| Crystal | Method | Remark | Result |
|---|---|---|---|
| ZnSnSb₂(110) on a SiC(110) [F4̄3m] substrate | r²SCAN+rVV10 with HSE06 band edges | - | VBO (ZnSnSb₂ relative to SiC) 1.90 eV; CBO (ZnSnSb₂ relative to SiC) 0.04 eV |
| CdSiAs₂(110) on an AgGaSe₂(110) substrate | DFT-HSE06 | not checked against measurements | VBO (CdSiAs₂ relative to AgGaSe₂) 0.47 eV; CBO (CdSiAs₂ relative to AgGaSe₂) 0.53 eV |
| Cs₂ZrCl₆(111) on a V₂O₅(001) substrate | r²SCAN+rVV10 with HSE06 band edges | - | VBO (Cs₂ZrCl₆ relative to V₂O₅) 1.75 eV; CBO (Cs₂ZrCl₆ relative to V₂O₅) 3.84 eV |
| P-4m2 InGaAs2(100) [zincblende (110)] on F-43m GaSb(110) | r²SCAN+rVV10 with dielectric-dependent hybrid r²SCAN band edges | not checked against measurements | VBO (InGaAs₂ relative to GaSb) -0.56 eV; CBO (InGaAs₂ relative to GaSb) -0.54 eV |
| Cmcm MgTi2O5(001) on P-4m2 CdZnTe2(100) [zincblende (110)] | r²SCAN+rVV10 with HSE06 band edges | - | VBO (MgTi₂O₅ relative to CdZnTe₂) -2.23 eV; CBO (MgTi₂O₅ relative to CdZnTe₂) 0.69 eV |
| CsAu(110) on a ZrS₃(001) substrate | r²SCAN+rVV10 with HSE06 band edges | - | VBO (CsAu relative to ZrS₃) 2.33 eV; CBO (CsAu relative to ZrS₃) 1.44 eV |
| cubic La₂O₃(110) on a LiCoO₂(101̄4) substrate | r²SCAN+rVV10 with HSE06 band edges | - | VBO (La₂O₃ relative to LiCoO₂) -0.42 eV; CBO (La₂O₃ relative to LiCoO₂) 0.24 eV |
| Sb₂S₃(100) on a zinc-blende BN(110) substrate | r²SCAN+rVV10 with HSE06 band edges | - | VBO (Sb₂S₃ relative to BN) 1.48 eV; CBO (Sb₂S₃ relative to BN) -2.53 eV |
| Li₂Te(110) on a HfGeO₄(112) substrate | r²SCAN+rVV10 with HSE06 band edges | - | VBO (Li₂Te relative to HfGeO₄) 2.34 eV; CBO (Li₂Te relative to HfGeO₄) -0.98 eV |
| BaMg₂As₂(0001) on an InSiTe₃(0001) substrate | r²SCAN+rVV10 with HSE06 band edges | - | VBO (BaMg₂As₂ relative to InSiTe₃) 0.56 eV; CBO (BaMg₂As₂ relative to InSiTe₃) 1.26 eV |
| TiO₂(101) [I4₁/amd] on a CaNb₂O₆(100) substrate | r²SCAN+rVV10 with HSE06 band edges | - | VBO (TiO₂ relative to CaNb₂O₆) -2.63 eV; CBO (TiO₂ relative to CaNb₂O₆) -4.32 eV |
| P-4m2 AlGaAs2(100) [zincblende (110)] on P-4m2 InGaAs2(112) [zincblende (110)], fit 3 | r²SCAN+rVV10 with HSE06 band edges | not checked against measurements | VBO (AlGaAs₂ relative to InGaAs₂) -0.42 eV; CBO (AlGaAs₂ relative to InGaAs₂) 0.77 eV |
| LaCrO₃(100) on a RbAu(110) substrate | r²SCAN+rVV10 with HSE06 band edges | - | VBO (LaCrO₃ relative to RbAu) -1.84 eV; CBO (LaCrO₃ relative to RbAu) 2.39 eV |
| WS₂(0001) on a Ga₂AsP(112) [zincblende (110)] substrate | r²SCAN+rVV10 with HSE06 band edges | - | VBO (WS₂ relative to Ga₂AsP) -0.03 eV; CBO (WS₂ relative to Ga₂AsP) -0.29 eV |
| orthorhombic perovskite BaTiO₃(100) on a Mg₃P₂(100) substrate | r²SCAN+rVV10 with HSE06 band edges | - | VBO (BaTiO₃ relative to Mg₃P₂) -2.84 eV; CBO (BaTiO₃ relative to Mg₃P₂) -1.55 eV |
| CdGeAs₂(110) on an AlAs(110) substrate | r²SCAN+rVV10 with dielectric-dependent hybrid r²SCAN band edges | not checked against measurements | VBO (CdGeAs₂ relative to AlAs) 0.70 eV; CBO (CdGeAs₂ relative to AlAs) -1.09 eV |
| SrCN₂(011̄2) on an YCrO₃(001) substrate | r²SCAN+rVV10 with HSE06 band edges | - | VBO (SrCN₂ relative to YCrO₃) -0.19 eV; CBO (SrCN₂ relative to YCrO₃) -0.21 eV |
| GaSb(110) on an InS(010) substrate | r²SCAN+rVV10 with HSE06 band edges | - | VBO (GaSb relative to InS) 1.20 eV; CBO (GaSb relative to InS) -0.08 eV |
| Ag₂ZnSnS₄(001) on a KNbO₃(100) substrate | r²SCAN+rVV10 with HSE06 band edges | - | VBO (Ag₂ZnSnS₄ relative to KNbO₃) 2.08 eV; CBO (Ag₂ZnSnS₄ relative to KNbO₃) 0.11 eV |
| Cu₂CdSnTe₄(001) on a Rh₂S₃(100) substrate | r²SCAN+rVV10 with HSE06 band edges | - | VBO (Cu₂CdSnTe₄ relative to Rh₂S₃) 0.07 eV; CBO (Cu₂CdSnTe₄ relative to Rh₂S₃) -0.57 eV |
| TaBO₄(100) on a Rb₂Te(110) substrate | r²SCAN+rVV10 with HSE06 band edges | - | VBO (TaBO₄ relative to Rb₂Te) -2.39 eV; CBO (TaBO₄ relative to Rb₂Te) 0.39 eV |
| SiGe(110) on a CdTe(110) substrate | r²SCAN+rVV10 with HSE06 band edges | - | VBO (SiGe relative to CdTe) 1.25 eV; CBO (SiGe relative to CdTe) 0.97 eV |
| TiO₂(100) [P4₂/mnm] on a cubic ZnS(110) substrate | r²SCAN+rVV10 with HSE06 band edges | - | VBO (TiO₂ relative to ZnS) -1.73 eV; CBO (TiO₂ relative to ZnS) -1.76 eV |
| CdGeAs₂(110) on an AgGaSe₂(110) substrate, lattice match 3 | r²SCAN+rVV10 with HSE06 band edges | this method missed its lab check | VBO (CdGeAs₂ relative to AgGaSe₂) 0.73 eV; CBO (CdGeAs₂ relative to AgGaSe₂) -0.20 eV |